First-principles data

| Crystal | Case | Theory | Remark | Result |
|---|---|---|---|---|
| bare NiSi(010), in the setting Pnma, whose b is the shortest axis | N atom (bonded to 2 C and Hf; one of 2 alike) of intact adsorbed Hf(NMe2)4, coverage 0.44 per nm² | PBEsol ΔSCF on r2SCAN+rVV10 geometries | not checked against measurements; the thin slab distorts; the surface is metastable, as it has a lower form; partly dissociated, with a bond stretched by over 18% | N 1s CLS (reference: N bonded to 2 C and Hf in gaseous Hf(NMe2)4, adsorbate-free surface WF added) -0.19 eV |
| SiO2 with an underlying Si3N4 layer | N atom (bonded to 3 Si at 1.67 to 1.79 Å; 3.3 Å from the defect's centre; 4.1 Å into the amorphous Si3N4 from the interface) at a Si dangling bond (backed by three N) with B in place of the Si (charge 0; 6.6 Å into the amorphous Si3N4 from the interface) in a stack | HSE06 ΔSCF | atoms' shifts narrowly missed their lab check; one small model of the interface | N 1s binding energy shift with respect to the same atom without the defect -0.03 eV |
| GaAs(100)-(2×2), ending in As dimers with one H each | N atom (in C5H16NSi, which has no bond to the surface; bonded to H, 2 C and Si) of reacted SiMe3(NMe2) (turned into C5H16NSi (with H from the slab, with no bond to the surface)), coverage 0.78 per nm² | PBEsol ΔSCF on r2SCAN+rVV10 geometries | not checked against measurements; other products may be lower | XPS chemical shift of N 1s with respect to N bonded to 2 C and one Si in gaseous (dimethylamino)trimethylsilane 2.21 eV |
| clean (0001) surface of β-Si3N4 | N atom (bonded to 2 C and Si, and to Si of the surface; N-C 1.49 to 1.51 Å, N-Si 2.13 Å, N-surface Si 1.81 Å) of intact adsorbed SiH2(NEt2)2, coverage 0.67 per nm² | PBEsol ΔSCF on r2SCAN+rVV10 geometries | not checked against measurements; the surface is metastable, as it has a lower form; partly dissociated, with a bond stretched by over 18%; at best metastable, as a reacted form is lower | N 1s XPS binding-energy shift relative to N bonded to 2 C and Si in gaseous bis(diethylamino)silane (BDEAS) 1.12 eV |
| α-cristobalite SiO2(101) slab with a surface F density of 4.9 atoms/nm² | N atom (bonded to 2 H and N) of intact adsorbed N2H4, coverage 0.61 per nm² | HSE06 ΔSCF on r2SCAN+rVV10 geometries | not checked against measurements | N 1s CLS vs. the N site with 2 H and one N as bonded neighbors in gas-phase N2H4 1.26 eV |
| OH-terminated m-HfO2(001) (7.6 bridging OH nm⁻²) | N atom (bonded to N) of intact adsorbed N2O, coverage 0.95 per nm² | r2SCAN ΔSCF on r2SCAN+rVV10 geometries | not checked against measurements; less sure, as electrons probably drifted into a level that the hole pulls down | N 1s core-level shift with respect to N bound to another N in gaseous N2O -1.18 eV; final-state term of the N 1s CLS (ref. N bound to N in gas-phase N2O) -2.00 eV |